Relaxed structures from a DFT study of interstitial Na at the Si core of the 90° Shockley partial in SiC (F-43m)

They can include metastable forms and reference structures, such as a clean host or a free molecule. Learned potentials proposed many of the starting structures, and made any amorphous part.

The defect in the dipole's cell (C288NaSi288, charge +2, net moment 1 μB), relaxed in r2SCAN:
577
Lattice="15.0888 -15.1411 0.0158 16.9147 15.1411 -0.0209 0 0 12.3218" pbc="T T T"
Si 17.446 -12.279 0.011
C 12.054 -10.417 0.012
Si 13.834 -9.78 0.01
C 8.444 -7.884 0.019
C 13.824 -7.884 0.007
Si 15.608 -7.255 0.006
C 15.646 -5.363 0.004
C 20.927 -5.379 0.004
Si 22.7 -4.784 0.021
Si 6.597 -4.706 0.018
C 22.753 -2.9 0.023
C 27.841 -2.917 0.007
C 6.512 -2.796 0.021
C 2.598 -0.312 0.026
Si 0.792 0.322 0.001
C 16.284 2.213 -0.006
C 27.267 2.157 0.006
Si 29.04 2.827 -0.005
Si 12.848 2.916 -0.006
C 18.155 4.733 -0.001
C 23.549 4.681 0.029
C 12.875 4.774 0.002
Si 25.352 5.325 0.006
Si 14.637 5.385 0
Si 19.952 5.352 0.004
C 9.339 7.247 -0.005
C 14.636 7.258 0.004
C 19.965 7.251 0.003
Si 11.104 7.858 0.017
Si 16.399 7.887 -0.001
Si 21.754 7.879 0.008
C 11.079 9.716 0.046
C 16.356 9.772 -0.005
C 21.726 9.787 0
Si 12.824 10.357 0.005
Si 18.115 10.402 -0.008
Si 14.464 12.907 -0.018
Si 10.999 0.522 0.109
Si 23.545 2.754 0.065
Si 24.522 -2.323 0.169
C 25.056 -0.5 0.606
Si 8.949 0.599 1.081
C 26.588 -0.494 1.317
C 9.434 -2.742 1.449
C 13.05 -12.937 1.548
C 14.737 -10.407 1.55
C 20.026 -10.36 1.53
Si 16.501 -9.769 1.548
C 11.132 -7.89 1.549
C 16.491 -7.883 1.545
C 21.774 -7.878 1.536
Si 12.932 -7.259 1.548
Si 23.545 -7.287 1.548
Si 18.26 -7.247 1.543
C 12.97 -5.354 1.547
C 18.292 -5.367 1.542
Si 20.068 -4.751 1.544
Si 9.372 -4.686 1.51
Si 14.778 -4.732 1.545
C 20.15 -2.868 1.538
C 14.886 -2.837 1.544
Si 11.374 -2.152 1.518
Si 16.706 -2.203 1.536
C 22.172 -0.381 1.488
C 16.943 -0.317 1.522
Si 18.77 0.312 1.495
Si 30.166 0.311 1.513
C 3.249 2.233 1.534
C 13.659 2.223 1.536
C 18.964 2.2 1.526
C 8.469 2.345 1.458
Si 20.799 2.803 1.532
Si 4.964 2.92 1.515
Si 15.438 2.854 1.537
Si 10.227 2.977 1.519
C 15.498 4.737 1.54
C 20.847 4.708 1.543
C 26.244 4.664 1.54
C 10.227 4.811 1.535
Si 6.692 5.412 1.505
Si 11.999 5.394 1.541
Si 17.277 5.366 1.539
C 17.285 7.254 1.54
Si 13.749 7.878 1.546
Si 19.062 7.877 1.541
C 13.71 9.751 1.548
C 19.021 9.77 1.537
Si 15.457 10.395 1.537
Si 20.791 10.39 1.538
C 15.362 12.279 1.525
Si 17.094 12.929 1.525
C 16.884 14.82 1.521
Si 14.808 -12.295 1.552
Si 11.131 -9.81 1.553
Si 7.544 -7.241 1.561
C 23.541 -5.444 1.557
C 7.55 -5.301 1.552
Si 25.29 -4.836 1.624
C 3.734 -2.855 1.554
Si 21.926 -2.271 1.552
Si 26.962 -2.329 1.555
Si 5.453 -2.246 1.565
C 5.26 -0.262 1.61
C 11.785 -0.296 1.578
Si 3.435 0.35 1.561
Si 13.531 0.335 1.552
Si 26.268 2.724 1.553
Si 22.655 5.323 1.568
C 11.99 7.249 1.554
C 22.667 7.249 1.551
C 25.261 -2.995 1.714
C 24.384 2.107 1.656
Na 7.313 -0.932 1.842
Si 23.92 0.232 1.869
C 9.162 -0.277 2.9
C 29.274 -0.337 3.013
Si 21.344 0.269 3.018
Si 27.397 0.263 2.964
Si 7.578 2.962 3.007
C 7.579 4.806 3.038
C 15.71 -12.927 3.092
Si 17.453 -12.28 3.095
C 12.05 -10.424 3.09
C 17.392 -10.4 3.088
Si 13.832 -9.784 3.089
Si 19.143 -9.751 3.081
C 8.443 -7.887 3.099
C 13.824 -7.888 3.087
C 19.13 -7.884 3.082
Si 15.608 -7.257 3.085
Si 20.893 -7.269 3.079
Si 10.239 -7.245 3.086
C 15.647 -5.366 3.083
C 20.903 -5.415 3.083
C 10.262 -5.31 3.075
Si 22.669 -4.843 3.091
Si 6.641 -4.662 3.102
Si 12.09 -4.714 3.087
Si 17.434 -4.734 3.082
C 22.675 -3.018 3.088
C 27.844 -2.904 3.103
C 12.179 -2.807 3.095
C 17.538 -2.846 3.078
C 6.599 -2.718 3.107
Si 2.831 -2.203 3.107
Si 8.783 -2.184 3.106
Si 14.045 -2.193 3.088
Si 19.33 -2.222 3.075
C 2.616 -0.309 3.099
C 14.313 -0.308 3.105
C 19.549 -0.334 3.055
Si 0.807 0.324 3.078
Si 16.124 0.327 3.082
Si 10.913 0.363 3.082
C 11.029 2.246 3.054
C 16.291 2.213 3.076
C 21.66 2.157 3.096
C 27.242 2.162 3.066
C 5.813 2.378 3.071
Si 18.094 2.842 3.072
Si 29.029 2.816 3.062
Si 12.806 2.866 3.069
C 12.85 4.739 3.08
C 18.16 4.734 3.078
C 23.546 4.68 3.13
Si 25.352 5.321 3.088
Si 9.343 5.41 3.069
Si 14.624 5.367 3.079
Si 19.957 5.353 3.083
C 14.627 7.245 3.084
C 9.337 7.256 3.081
C 19.973 7.258 3.081
Si 11.107 7.852 3.1
Si 16.393 7.881 3.081
Si 21.766 7.892 3.087
C 11.088 9.7 3.129
C 16.352 9.767 3.078
C 21.751 9.816 3.078
Si 12.823 10.359 3.094
Si 18.112 10.399 3.077
C 18.005 12.291 3.071
Si 14.458 12.916 3.057
Si 23.534 2.754 3.186
Si 24.356 -2.347 3.266
Si 5.923 0.554 3.252
C 23.844 -0.514 3.731
Si 8.121 0.518 4.225
C 22.306 -0.502 4.404
C 26.732 -0.381 4.549
C 8.433 2.319 4.539
C 13.035 -12.94 4.624
Si 14.802 -12.3 4.63
C 14.733 -10.41 4.63
C 20.026 -10.352 4.633
Si 11.149 -9.788 4.631
Si 16.499 -9.772 4.629
C 11.142 -7.878 4.626
C 16.488 -7.887 4.626
C 21.777 -7.878 4.62
Si 12.937 -7.255 4.626
Si 18.257 -7.251 4.622
Si 23.546 -7.278 4.636
Si 7.545 -7.245 4.641
C 12.975 -5.354 4.623
C 18.287 -5.374 4.623
C 23.543 -5.428 4.644
C 7.554 -5.307 4.64
Si 20.061 -4.764 4.621
Si 9.379 -4.707 4.641
Si 14.781 -4.733 4.624
C 20.137 -2.892 4.619
C 3.797 -2.831 4.629
C 14.892 -2.841 4.624
Si 21.908 -2.328 4.61
Si 26.956 -2.272 4.632
Si 5.566 -2.163 4.638
Si 16.709 -2.204 4.62
C 16.944 -0.318 4.62
Si 13.478 0.346 4.638
Si 18.75 0.316 4.602
Si 30.144 0.308 4.573
C 3.252 2.232 4.625
C 13.64 2.224 4.617
C 18.952 2.205 4.616
Si 20.78 2.818 4.621
Si 26.338 2.803 4.638
Si 4.965 2.933 4.628
Si 10.191 2.911 4.58
Si 15.434 2.852 4.614
C 15.494 4.735 4.619
C 20.84 4.719 4.628
C 26.279 4.709 4.624
C 10.213 4.767 4.604
Si 6.696 5.409 4.592
Si 11.984 5.375 4.62
Si 17.278 5.366 4.618
C 11.984 7.235 4.636
C 17.287 7.255 4.62
C 22.664 7.257 4.633
Si 13.746 7.868 4.625
Si 19.067 7.882 4.621
C 13.712 9.74 4.628
C 19.032 9.778 4.615
Si 15.456 10.395 4.617
Si 20.807 10.415 4.617
C 15.36 12.284 4.605
Si 17.095 12.929 4.608
C 16.881 14.822 4.589
Si 25.299 -4.824 4.683
C 25.275 -2.975 4.739
C 9.468 -2.773 4.684
Si 11.35 -2.17 4.665
C 5.168 -0.284 4.712
C 11.606 -0.278 4.681
Si 3.402 0.341 4.662
C 24.557 2.14 4.741
Si 22.648 5.336 4.651
Si 24.987 0.258 4.954
C 7.894 -0.284 5.971
Si 21.518 0.259 6.047
Si 8.338 -2.159 6.119
C 19.638 -0.338 6.101
C 29.356 -0.341 6.128
Si 27.562 0.262 6.083
C 21.692 2.157 6.137
C 5.874 2.266 6.147
C 11.051 2.334 6.145
Si 7.585 2.945 6.094
C 7.579 4.791 6.126
Si 9.343 5.393 6.144
C 18.024 12.297 6.149
Si 14.463 12.906 6.146
C 15.706 -12.926 6.172
Si 17.45 -12.279 6.176
C 12.054 -10.418 6.173
C 17.393 -10.395 6.169
Si 13.834 -9.781 6.172
Si 19.141 -9.733 6.165
C 8.444 -7.886 6.182
C 13.824 -7.885 6.169
C 19.135 -7.865 6.164
Si 10.245 -7.258 6.172
Si 15.608 -7.256 6.167
Si 20.904 -7.249 6.16
C 15.647 -5.364 6.166
C 20.927 -5.38 6.165
C 10.281 -5.345 6.165
Si 22.699 -4.784 6.182
Si 6.603 -4.702 6.177
Si 12.101 -4.729 6.168
Si 17.436 -4.734 6.163
C 22.752 -2.9 6.183
C 27.84 -2.918 6.169
C 6.536 -2.798 6.172
C 12.215 -2.83 6.174
C 17.543 -2.845 6.16
Si 2.864 -2.198 6.179
Si 14.053 -2.203 6.168
Si 19.343 -2.22 6.151
C 2.608 -0.309 6.2
C 14.297 -0.315 6.165
Si 0.798 0.323 6.168
Si 16.107 0.325 6.152
Si 6.049 0.386 6.195
Si 10.981 0.506 6.24
C 16.28 2.212 6.157
C 27.266 2.156 6.168
Si 18.087 2.844 6.154
Si 23.545 2.754 6.227
Si 29.04 2.827 6.156
Si 12.829 2.902 6.154
C 18.154 4.734 6.161
C 23.549 4.681 6.191
C 12.859 4.76 6.162
Si 25.352 5.324 6.168
Si 14.63 5.378 6.161
Si 19.952 5.354 6.166
C 9.339 7.241 6.156
C 14.632 7.253 6.165
C 19.967 7.254 6.164
Si 11.103 7.854 6.178
Si 16.398 7.886 6.16
Si 21.756 7.884 6.169
C 11.079 9.714 6.207
C 16.359 9.773 6.157
C 21.733 9.793 6.159
Si 12.824 10.355 6.166
Si 18.122 10.407 6.156
Si 24.521 -2.323 6.33
C 25.055 -0.501 6.766
Si 8.749 0.521 7.401
C 26.587 -0.494 7.478
C 9.414 -2.745 7.622
C 22.173 -0.382 7.649
C 8.442 2.319 7.63
C 13.05 -12.937 7.709
Si 14.809 -12.295 7.713
C 14.737 -10.407 7.711
C 20.029 -10.362 7.691
Si 11.131 -9.812 7.716
Si 16.502 -9.769 7.709
C 11.133 -7.895 7.713
C 16.491 -7.884 7.707
C 21.775 -7.88 7.696
Si 12.933 -7.262 7.711
Si 23.545 -7.289 7.709
Si 7.544 -7.24 7.723
Si 18.26 -7.247 7.705
C 12.972 -5.357 7.711
C 18.293 -5.367 7.703
C 23.541 -5.445 7.718
C 7.551 -5.3 7.713
Si 20.068 -4.751 7.705
Si 9.369 -4.682 7.678
Si 14.78 -4.735 7.708
C 20.152 -2.868 7.699
C 3.827 -2.81 7.719
C 14.89 -2.84 7.709
Si 21.926 -2.271 7.713
Si 26.961 -2.33 7.716
Si 11.333 -2.172 7.687
Si 16.708 -2.206 7.7
Si 5.61 -2.146 7.734
C 11.705 -0.296 7.732
C 16.942 -0.319 7.684
Si 3.469 0.35 7.726
Si 13.502 0.344 7.705
Si 18.77 0.312 7.657
Si 30.166 0.311 7.674
C 3.26 2.232 7.696
C 13.642 2.223 7.695
C 18.963 2.2 7.687
Si 26.267 2.724 7.714
Si 20.799 2.804 7.693
Si 4.975 2.917 7.682
Si 15.432 2.855 7.697
Si 10.202 2.951 7.692
C 15.494 4.737 7.7
C 20.847 4.71 7.704
C 26.244 4.664 7.702
C 10.216 4.79 7.696
Si 22.655 5.325 7.729
Si 6.693 5.41 7.667
Si 11.989 5.383 7.704
Si 17.277 5.37 7.7
C 11.986 7.241 7.715
C 17.29 7.26 7.701
C 22.667 7.252 7.712
Si 13.746 7.873 7.707
Si 19.071 7.89 7.702
C 13.71 9.748 7.709
C 19.04 9.788 7.698
Si 15.458 10.394 7.698
Si 20.819 10.429 7.699
C 15.365 12.279 7.686
Si 17.101 12.929 7.686
C 16.882 14.82 7.682
Si 25.29 -4.837 7.785
C 5.346 -0.255 7.775
C 24.385 2.106 7.818
C 25.26 -2.995 7.875
Si 23.921 0.232 8.03
C 9.101 -0.282 9.076
Si 27.397 0.263 9.124
C 17.393 -10.401 9.248
Si 19.144 -9.753 9.242
C 13.825 -7.89 9.249
C 19.13 -7.885 9.243
Si 15.609 -7.258 9.247
Si 20.893 -7.269 9.239
Si 10.239 -7.244 9.248
C 15.649 -5.367 9.245
C 20.903 -5.415 9.244
C 10.262 -5.312 9.235
Si 12.086 -4.714 9.248
Si 17.435 -4.735 9.243
C 22.676 -3.019 9.249
C 17.541 -2.848 9.24
Si 2.859 -2.198 9.249
Si 14.033 -2.198 9.246
Si 19.332 -2.223 9.237
Si 8.597 -2.119 9.186
C 2.622 -0.307 9.248
C 19.55 -0.335 9.215
C 29.273 -0.337 9.172
Si 0.813 0.324 9.231
Si 16.112 0.327 9.235
Si 21.345 0.269 9.178
C 11.017 2.24 9.221
C 16.286 2.213 9.233
C 27.242 2.162 9.227
C 5.822 2.358 9.232
Si 18.093 2.842 9.231
Si 29.029 2.816 9.223
Si 12.797 2.863 9.237
Si 7.571 2.967 9.186
C 12.846 4.737 9.242
C 18.16 4.736 9.237
C 7.578 4.809 9.202
Si 25.352 5.322 9.249
Si 9.342 5.407 9.233
Si 14.622 5.367 9.241
Si 19.959 5.357 9.243
C 14.628 7.245 9.245
C 9.337 7.254 9.24
C 19.977 7.265 9.241
Si 16.396 7.883 9.241
Si 21.77 7.901 9.248
C 16.357 9.77 9.238
C 21.762 9.83 9.24
Si 18.12 10.405 9.235
C 18.022 12.296 9.226
Si 14.457 12.916 9.216
C 15.712 -12.926 9.251
Si 17.457 -12.282 9.255
C 12.051 -10.426 9.252
Si 13.832 -9.785 9.25
C 8.443 -7.886 9.26
Si 22.669 -4.843 9.251
Si 6.65 -4.647 9.259
C 27.843 -2.904 9.262
C 12.168 -2.807 9.251
C 6.648 -2.668 9.26
C 14.284 -0.31 9.255
Si 10.869 0.36 9.262
C 21.66 2.157 9.256
Si 23.534 2.755 9.347
C 23.546 4.68 9.29
Si 11.106 7.851 9.261
C 11.088 9.7 9.289
Si 12.823 10.359 9.254
Si 24.356 -2.347 9.427
Si 6.002 0.513 9.371
C 23.844 -0.514 9.892
Si 8.104 0.527 10.411
C 22.306 -0.502 10.565
C 26.732 -0.381 10.709
Si 30.144 0.308 10.731
C 8.442 2.329 10.71
C 16.881 14.823 10.743
C 13.035 -12.94 10.784
Si 14.802 -12.301 10.789
C 14.733 -10.411 10.791
C 20.027 -10.357 10.791
Si 11.149 -9.788 10.792
Si 16.499 -9.772 10.788
C 11.142 -7.878 10.786
C 16.488 -7.887 10.787
C 21.776 -7.875 10.78
Si 12.937 -7.254 10.787
Si 18.257 -7.252 10.783
Si 23.546 -7.278 10.796
Si 7.543 -7.241 10.801
C 12.975 -5.354 10.782
C 18.288 -5.374 10.784
C 23.543 -5.427 10.804
C 7.55 -5.301 10.799
Si 20.062 -4.765 10.782
Si 25.299 -4.824 10.843
Si 9.37 -4.688 10.784
Si 14.78 -4.733 10.783
C 20.137 -2.892 10.78
C 3.801 -2.83 10.788
C 14.89 -2.841 10.779
C 9.419 -2.749 10.769
Si 21.909 -2.328 10.771
Si 26.956 -2.272 10.793
Si 11.317 -2.16 10.807
Si 16.706 -2.204 10.777
Si 5.565 -2.147 10.789
C 5.159 -0.28 10.834
C 11.598 -0.272 10.84
C 16.938 -0.318 10.773
Si 3.403 0.34 10.805
Si 13.46 0.345 10.799
Si 18.747 0.317 10.758
C 3.251 2.231 10.785
C 13.645 2.224 10.775
C 18.951 2.205 10.774
Si 20.779 2.819 10.78
Si 26.338 2.804 10.799
Si 4.968 2.923 10.781
Si 10.202 2.917 10.758
Si 15.435 2.851 10.774
C 15.496 4.736 10.779
C 20.84 4.719 10.787
C 26.279 4.709 10.784
C 10.216 4.774 10.767
Si 22.648 5.336 10.811
Si 6.694 5.412 10.754
Si 11.988 5.379 10.785
Si 17.279 5.366 10.778
C 11.986 7.239 10.797
C 17.289 7.256 10.78
C 22.664 7.258 10.793
Si 13.747 7.87 10.787
Si 19.068 7.884 10.781
C 13.712 9.742 10.787
C 19.034 9.78 10.776
Si 15.456 10.396 10.775
Si 20.809 10.417 10.777
C 15.36 12.284 10.761
Si 17.095 12.93 10.759
C 25.276 -2.974 10.9
C 24.557 2.141 10.902
Si 24.987 0.258 11.115
C 7.856 -0.262 12.116
Si 8.35 -2.17 12.206
Si 21.517 0.26 12.207
Si 27.563 0.262 12.243
C 15.703 -12.927 12.332
C 17.391 -10.395 12.329
Si 19.141 -9.735 12.323
C 19.135 -7.866 12.324
Si 10.243 -7.252 12.327
Si 20.904 -7.249 12.321
C 10.276 -5.335 12.313
Si 12.097 -4.723 12.323
Si 17.435 -4.733 12.323
C 12.208 -2.826 12.316
C 17.541 -2.843 12.319
Si 2.834 -2.201 12.319
Si 14.051 -2.198 12.319
Si 19.341 -2.22 12.311
C 14.307 -0.313 12.316
C 19.635 -0.338 12.26
C 29.358 -0.34 12.288
Si 16.107 0.326 12.308
Si 6.009 0.393 12.317
C 21.691 2.157 12.297
C 5.87 2.271 12.309
C 11.096 2.366 12.306
Si 18.087 2.844 12.314
Si 7.586 2.953 12.259
C 7.577 4.799 12.287
Si 9.345 5.399 12.305
C 18.008 12.293 12.303
